Calculated properties

formula	symmetry	system	method	remark	result
gaseous TaI5	-	name: tantalum pentaiodide	B2GP-PLYP-D3(BJ)//ωB97X-D3(BJ)	not checked against measurements	IE_ad (rearranged cation structure) 8.09 eV; EA (adiabatic) 2.80 eV
zincblende GaP	-	substitutional ruthenium impurity at the gallium site (Ru_{Ga}), total spin moment of 0 μB in the +1 charge state and 1 μB in the 0 charge state	HISS	such values missed their lab check	energy released on relaxing charge state +1 from the equilibrium geometry of charge state 0 to its own 0.23 eV; S (q = +1, from the q = 0 geometry) 11; ħω_eff, charge state q = +1, along the +1/0 configuration coordinate 20 meV; energy released on relaxing charge state 0 from the equilibrium geometry of charge state +1 to its own 0.24 eV; S (q = 0, from the q = +1 geometry) 11; ħω_eff, charge state q = 0, along the +1/0 configuration coordinate 21 meV
reaction NH* + O* → OH* + N* on Ni/Si-terminated NiSi(010) (axes b < a < c)	-	-	harmonic transition-state theory on optB88-vdW//rev-vdW-DF2	the same calculation in rev-vdW-DF2 missed its lab check on barriers	lg(kf/s⁻¹) at 200 °C, site-normalised, unit coverages -3.1; lg(kf/s⁻¹) at 300 °C, site-normalised, unit coverages -0.3; lg(kf/s⁻¹) at 400 °C, site-normalised, unit coverages 1.7; log10 kb (s⁻¹ per site, unit coverages) at 300 °C 4.9
Nb atom dissolved interstitially in amorphous Ti42C17N41	-	optimized from starting points in the largest free-volume pockets, avg. over sites	DFT-r2SCAN	a learned potential made the glass	QTAIM charge of Nb at the saddle point of the hop with the smallest migration barrier 1.67 e; atomic volume of Nb from Bader analysis, saddle point of the easiest hop 13.4 Å^3; magnetic moment of Nb at the saddle point of the jump with the lowest migration barrier 0.0 Bohr magnetons; NN distance of Nb (saddle point, lowest-barrier hop) 2.06 Å
bare molybdenum(110)	-	reaction MoCl5 → MoCl4* + Cl* at a full inhibitor layer of 3-hexyne (bound by hexyne → C6H9* + ½ H2; 3.3 per nm²), A = 1.54 nm², P = 10 Pa	transition-state theory on r2SCAN+rVV10	not checked against measurements; a product has no bond to the surface, and might desorb; each molecule is taken to wait as the bound ion; from a constrained structure, not a true saddle; the adsorbed precursor is ionized, so this holds only at about one per cell; the product can fall back, so it assumes a further step that takes 1 s; the top may be a constrained point on the way into the layer; with estimated vibrations	common logarithm of the net per-site reaction rate in s⁻¹ at 250 °C, competition from other reactions ignored 3.9; common logarithm of the net per-site reaction rate in s⁻¹ at 400 °C, competition from other reactions ignored 1.7; common logarithm of the net per-site reaction rate in s⁻¹ at 550 °C, competition from other reactions ignored -1.2
a free-standing (001) film of 6 cation layers cut from polar orthorhombic (Pca21) ZrO2	-	polar axis c, 1×2 cell, with 2 × (OH⁻ added on the positive face and H⁺ added on the negative face), doped with 1 Al for Zr and 1 interstitial H per 53 Å² cell, dopants in the outermost cation layer at the polarization's positive face	PBEsol on r2SCAN+rVV10 geometries	not checked against measurements	solution energy E_sol of Al from corundum and H2O, with release of monoclinic ZrO2 -0.732 eV per Al
N on O's site in amorphous In-Zn oxide (In:Zn = 5:1)	-	at an O site originally bonded to In at 2.06 Å, In at 2.13 Å, In at 2.24 Å, Fermi level at the conduction band minimum, against ½N2 and ½O2	HSE06 (relaxed in HSE06)	a learned potential made the glass; not checked against measurements, and a related check on crystals missed; one site in one model	formation energy in charge state 0 4.40 eV; formation energy in charge state -1 4.50 eV
HfO2 (amorphous, 6.7 surface OH per nm²)	-	C atom (bonded to 2 H and 2 C; level with the adsorbate-free surface's top heavy atom) of intact adsorbed BuSH, coverage = 0.84/nm2	PBEsol ΔSCF on r2SCAN+rVV10 geometries	its lab check passed, but had no case like this; one small patch, and a learned potential made the glass	C 1s core-level binding energy (CLBE, from the surface's pre-adsorption vacuum level, aligned to one measured peak) 289.35 eV
Ag on the Al sublattice at the Σ5 (210)[001] symmetric tilt GB of Cu3Au-type Al3Sc	-	area per solute atom of 1.12 nm²	DFT-r2SCAN	not checked against measurements	change in Griffith work of interfacial separation per solute atom (Rice-Wang, negative if embrittling), solute kept at the site where cleavage finds it 0.73 eV; areal change in separation energy caused by the solute, with no solute rearrangement to other sites on the fracture surface 0.10 J/m²; E_seg^FS (substitutional in bulk Al3Sc → as-cleaved surface site, negative = bound) 0.14 eV
ordinary Si–Si bond in the vicinity of the Si(001)/Si4O5N2 interface	-	1.0 Å into the Si from interface 1, total charge +1, reaction: among the atoms of Si-H-Si, a step that breaks Si-H and Si-H and forms Si-Si and O-H	DFT-r2SCAN	one path at one site in one model; a more direct path may be much lower; the products have a lower arrangement; only H's modes are counted; not checked against measurements	ΔZPE of the forward barrier for H -0.059 eV; ZPE correction to Ea,fwd with D in place of H -0.042 eV; ΔE_ZPE,rev (H) -0.178 eV; ZPVE correction to the reverse reaction barrier with D -0.126 eV; change in reaction energy due to zero-point energy, for hydrogen 0.119 eV; reaction ZPE change, products minus reactants, with D 0.084 eV
α-Al2O3	R-3c	Ca on Al's site, net spin 1 μB at charge 0 and 0 μB at charge -1	DD-r2SCAN	such values missed their lab check	vertical emission energy for radiative capture of an electron by the defect in charge state 0 6.32 eV; optical ionization energy (vertical) for electron detrapping from charge -1 9.64 eV; vertical emission energy for radiative hole capture at charge state -1 0.51 eV; E_opt (vertical), hole photoionization to the valence band from charge 0 3.83 eV
Pca2₁ ZrO2 with 6.25% Gd on cation sites, compensated by vacancies on 1.56% of O sites	-	(111) film, equibiaxial strain 0%, one SQS realization, cell contents Zr30Gd2O63	r2SCAN+rVV10	-	average effective coordination number of Gd 6.9; average bond distance of Gd to its bonded neighbors 2.325 Å; average effective coordination number of Zr 6.6; average bond distance of Zr to its bonded neighbors 2.144 Å; average effective coordination number of O 3.4; average bond distance of O to its bonded neighbors 2.149 Å